First-principles data

Compound  Space group  Case  Theory  Result  expt.
orthorhombic Ba2TiSnO6  Amm2, no. 38  +1% uniaxial strain along [001]  r²SCAN  lattice parameter a 8.058 Å; unit-cell edge length b 5.795 Å; lattice parameter c 5.878 Å; density ρ 6.501 g/cm³; mean NN distance 2.131 Å; shortest Ba–neighbor distance in the first coordination shell 2.822 Å  -
scheelite-type NaO4I  I41/a, no. 88  at 3 GPa  GGA-PBE  lattice parameter a 5.292 Å; lattice parameter c 11.75 Å; density ρ 4.317 g/cm³; mean NN distance 1.912 Å; shortest I–neighbor distance in the first coordination shell 1.798 Å; maximum first-shell I–neighbour separation r_max 1.798 Å  NaO4I (I41/a) at ambient pressure: density = 4.17 g/cm³; NaO4I (scheelite type, I41/a) at ambient pressure: a = 5.32, c = 11.93 Å
γ-CuI  F-43m  at 2 GPa  GGA-PBE  lattice parameter a 5.988 Å; density ρ 5.892 g/cm³; mean NN distance 2.593 Å; shortest I–neighbor distance in the first coordination shell 2.593 Å; maximum first-shell I–neighbour separation r_max 2.593 Å; relative volume variation -4.450 %  CuI (F-43m) at ambient pressure: a = 6.05 Å, density = 5.63 g/cm³ (298 K)
Na2TiO3  Immm  -  GGA-PBEsol  lattice parameter a 2.990 Å; unit-cell edge length b 4.193 Å; lattice parameter c 10.12 Å; density ρ 3.712 g/cm³; mean NN distance 2.058 Å  Na2TiO3 (phase not stated): density = 3.19 g/cm³